| Crystal | Symmetry | Case | Functional | Remark | Result | observed |
|---|---|---|---|---|---|---|
| trigonal AlGeO3 | P-31m | temperature: 300, mass of: Ge, mass: 27.0 | Boltzmann equation in r2SCAN, with Ge's mass set to 27 | - | orientation-averaged phonon thermal conductivity at room temperature from the Boltzmann transport equation using r²SCAN and a modified mass for one element 54.79 W/mK; largest eigenvalue of κ_lat (r2SCAN, phonon BTE, T = 300 K, one element's mass altered) 64.62 W/mK; minimum over directions of the lattice thermal conductivity κl at room temperature from r2SCAN Boltzmann transport with mass substitution on one element 35.13 W/mK; κL,max/κL,min at room temperature (r²SCAN, BTE, mass of one element modified) 1.84; κ_lat (avg., isotopically pure, 300 K, r2SCAN-BTE, mass of one element modified) 55.47 W/mK; mean relative phonon linewidth at room temperature (BTE, r2SCAN, one element's mass changed) 0.52 % | - |
| tetragonal Lu2Si2O7 (lutetium pyrosilicate) | P4_32_12 | - | DFT-r2SCAN | - | density 6.70 g/cm3; decomposition energy ΔEd (compound minus competing phases) 9 meV atom⁻¹; cohesive energy per atom 6.92 eV atom⁻¹ | Lu2Si2O7 (thortveitite type, monoclinic, C2/m): density 6.23 g/cm³ |
| rhombohedral Mg2ScCr3S8 | R-3m | - | r2SCAN+rVV10 | - | density 3.10 g/cm3; decomposition energy ΔEd (compound minus competing phases) 21 meV atom⁻¹; cohesive energy per atom 4.56 eV atom⁻¹ | - |
| monoclinic NaLuMgMoO6 | P2_1 | - | DFT-r2SCAN | - | cell volume per atom 11 Å3/atom | - |
| trigonal Sc3IrZn2 | P-3m1 | - | r2SCAN, from the optical spectrum | - | Drude plasma frequency 2.98 eV | - |
| tetragonal ZrGeO4 (zirconium germanate) | I4_1/amd | - | DFT-HSE06 | - | computed energy band gap 6.2 eV | - |
| orthorhombic YZrNi2 | Amm2 | spin-orbit: if heavy | DFT-r2SCAN | - | ρ(300 K) for 8 nm × 8 nm wire (r2SCAN, SOC-corrected where applicable) 42.4 μΩ·cm | - |
| orthorhombic La2PbSi2 | Cmmm | - | r2SCAN+rVV10 | - | shear modulus G 21 GPa; Young's modulus 58 GPa | - |
| garnet-type Mn3Cr2Ge3O12 | - | - | r2SCAN+U | - | total magnetic moment per atom 1.1 μB per atom | saturation moment per atom 0.51 μB (garnet, extrapolated to 0 K; not saturated at 60 kOe) |
| spinel magnesium indium sulfide | - | - | strained cells' levels (r2SCAN, without spin-orbit coupling) | - | electron DP constant 2.3 eV | - |
| triclinic Sr2La2MgTi3O12 | P1 | - | r2SCAN+rVV10 | - | cell volume per atom 12 Å3/atom | - |
| orthorhombic Hf2Zn3 | Cmcm | - | r2SCAN, for the best-conducting or the mean polarisation | above a zero of ε1 at 2.89 eV that is too damped to count | energy of the first plasmon for the polarisation of highest conductivity or averaged over polarisations 16.30 eV | - |